formula	symmetry	case	functional	remark	result
C8H2Cl4O4	C2/m, monoclinic	-	SevenNet-0+D3(BJ) (machine-learned potential)	-	volume 15.2 Å³/atom
HgAgLiSiTe4	Pc, monoclinic	-	LDA	-	calculated band gap 0.47 eV
NbSe2Cl2	-	2D slab, uniaxial strain of +2% in the sheet plane, transverse to the shortest primitive vector	GGA-PBEsol	-	electron affinity 4.23 eV
MgAg5Zn2	I4/mmm	-	LDA (VWN)	doubtful: the k-mesh, or the interpolation on it, may be too coarse	density of states within about 0.2 eV of the Fermi level 0.304 states/eV per atom
Bi2Ni9Mo	P4/mmm, tetragonal	-	GGA-PBEsol	-	density of states within about 0.4 eV of the Fermi level 0.993 states/eV per atom
C7H6ClN3O4S2	P1, triclinic	biaxially strained by +0.5% in the (001) plane	r²SCAN+D3(BJ)-ATM	-	energy relative to the unstrained cell 0.030 meV/atom; mean in-plane stress, positive in tension 0.125 GPa
CuPtWNb	Pmm2, orthorhombic	at 4 GPa	SCAN+rVV10	-	density of states within about 0.2 eV of the Fermi level 0.624 states/eV per atom; mean Fermi velocity 4.136 10⁵ m/s
PbGeAs2O8	C2/m, monoclinic	fixed BaGeAs2O8 cell	LC-ωPBE	-	calculated smallest direct gap 10.59 eV
GaSb3P3As	Pm, monoclinic	-	PBEsol+SOC	-	calculated band gap 0.00 eV
α-oxygen (O)	-	-1% strain applied along the [010] axis	LDA	-	largest spin moment on one atom 1.000 μB
Fe3Co3Cu4	P3m1	-	r²SCAN+rVV10	-	density of states within about 0.2 eV of the Fermi level 0.696 states/eV per atom; spin polarisation near the Fermi level -59.20 %; largest spin moment on one atom 2.849 μB
VMo3B4	P-1	-	r²SCAN+SOC	-	density of states within about 0.4 eV of the Fermi level 0.479 states/eV per atom
C48H20Cl4	P-1, triclinic	-	HSE06+D3(BJ)	-	mean electron mass 4.57 m_e
Al3Zn2NiY3	P-62m, hexagonal	+1% strain applied along the [0001] axis	vdW-DF2	-	density of states within about 0.2 eV of the Fermi level 0.731 states/eV per atom; energy relative to the unstrained cell 0.269 meV/atom; uniaxial stress, positive in tension 0.374 GPa
beta-SnSe	Cmcm, orthorhombic	biaxially strained by -3% in the (001) plane	r²SCAN+rVV10	-	longest distance from Se to its first shell of neighbours 2.991 Å; strain normal to the (001) plane 2.071 %
Pd2TeSeO6	Cm, monoclinic	-1% strain applied along the [010] axis	rVV10	-	energy relative to the unstrained cell 0.474 meV/atom; uniaxial stress, positive in tension -1.011 GPa